At the RPBE on rescaled PBEsol geometries level, O atom adsorption on the (0001) surface of Ru (P6_3/mmc, hexagonal) ((01-19) vicinal slab, no reconstruction, alternating A/B steps, avg. terrace width 10.5 Å, coverage: 1 O per 8.1 Å of step, site: B step (close-packed, triangular microfacet), coordination: 2 Ru (edge)) (remark: not checked against measurements) shows a ΔE vs. lowest-energy terrace site of -0.19 eV.